Simulation summary

| formula | space group | case | functional | ionization potential [eV] |
|---|---|---|---|---|
| Ga2Al3As4Sb | R3m | (11-20) surface, 4.1 Å film | optB88-vdW | 5.52 |
| (1 0 0) monoclinic Ga2O3 surface | - | 6.1 Å thick layer | DFT (PBEsol) | 7.10 |
| (1 1 0) rock salt SrSe surface | - | 11.0 Å thick layer | DFT (PBEsol) | 4.04 |
| (1 1 0) chalcopyrite BeSnAs2 surface | - | 4.0 Å thick layer | r2SCAN meta-GGA | 5.37 |